First-principles data

At the DFT (PBEsol) level, tetragonal Ti2Rh [I4/mmm] shows a N(E) within ~0.2 eV of E_F of 0.476 states/eV per atom and an average Fermi velocity of 4.112 10⁵ m/s.
At the DFT-LDA level, Nb8Cd [I4/mmm] shows a N(E) within ~0.2 eV of E_F of 1.036 states/eV per atom.
According to v2-sregTM, rhombohedral Co4CuAl5 [R-3m] has a N(E) within ~0.2 eV of E_F of 0.585 states/eV per atom.
At the AM05 level, Ti3IrN [Pm-3m] shows a N(E) within ~0.2 eV of E_F of 0.777 states/eV per atom.
At the DFT (PBEsol) level, trigonal Ti2Ni3Si4 [P-3m1] shows a N(E) within ~0.2 eV of E_F of 0.435 states/eV per atom.
According to r2SCAN meta-GGA, AlSb [R-3m] (at 2 GPa) has a N(E) within ~0.2 eV of E_F of 0.488 states/eV per atom and an average Fermi velocity of 14.51 10⁵ m/s.
According to WC, tetragonal Ru2AgNiAl4 [P4mm] has a N(E) within ~0.2 eV of E_F of 0.506 states/eV per atom.
At the DFT-LDA level, orthorhombic Ti2Pb3 [Fdd2] shows a N(E) within ~0.2 eV of E_F of 0.896 states/eV per atom.
According to HSE06 hybrid DFT, hexagonal Sc3Pd2GaSn3 [P-6] has a N(E) within ~0.2 eV of E_F of 0.350 states/eV per atom.
According to r2SCAN meta-GGA, tetragonal Hf2Ge [I4/mcm] (uniaxial strain ε = -3% along [110]) (remark: doubtful) has a N(E) within ~0.2 eV of E_F of 0.362 states/eV per atom.
At the DFT-LDA level, HfTi3Ge4 [Pmmm] shows a N(E) within ~0.2 eV of E_F of 0.547 states/eV per atom.
According to DFT-LDA, rhombohedral Cu5Ge [R32] has a N(E) within ~0.2 eV of E_F of 0.276 states/eV per atom.
At the WC level, tetragonal InAl4N2As3 [I-4m2] shows a N(E) within ~0.2 eV of E_F of 0.126 states/eV per atom.
According to r²SCAN+D3(BJ), HfNbPtS6 [P3m1] (-4.5% biaxial strain in the (0001) plane, other dimensions held) has a N(E) within ~0.2 eV of E_F of 0.246 states/eV per atom, an E_strain of 59.37 meV atom⁻¹ and an average in-plane normal stress (+ tensile, − compressive) of -11.24 GPa.
According to SCAN+rVV10, hexagonal ordered BaCuP0.5As0.5 [P-6m2] (+1.5% (10-10) biaxial strain) has a N(E) within ~0.2 eV of E_F of 0.119 states/eV per atom.
According to TPSS, cubic Sr2Au6Ge [Fm-3m] has a N(E) within ~0.2 eV of E_F of 0.325 states/eV per atom.